{"formula": "rhombohedral ordered CdSe0.5S0.5", "sg": "R3m", "xc": "HSE06 hybrid DFT", "theoretical band gap [eV]": 1.62}
{"formula": "tetragonal Mg2Ti6Zn", "sg": "I4/mmm", "xc": "r2SCAN+rVV10", "magnetic moment [μB/atom]": 0.06}
{"formula": "Na3Ag2AuS3", "sg": "Fddd", "xc": "r2SCANh", "formation energy [eV/atom]": -0.79}
{"formula": "tetragonal SrY2H4O2", "sg": "I4/mmm", "xc": "r2SCAN meta-GGA", "bulk modulus [GPa]": 76}
{"formula": "Mg3Bi2", "sg": "P42/nmc", "xc": "r2SCAN meta-GGA", "magnetic moment [μB/atom]": 0.00}
{"formula": "cubic Y6Al2O", "sg": "Fm-3m", "xc": "r2SCAN meta-GGA", "magnetic moment [μB/atom]": 0.00}
{"formula": "tetragonal MgNiPdSb", "sg": "P4/nmm", "xc": "r2SCAN meta-GGA", "root-mean-square Fermi velocity [10⁵ m/s]": 6.32, "ratio of the highest to the lowest plasma frequency": 1.10}
{"formula": "rhombohedral PbSnGe2Te4(01-18) surface", "sg": "R3m", "xc": "r2SCAN+rVV10", "surface energy [J/m2]": 0.36}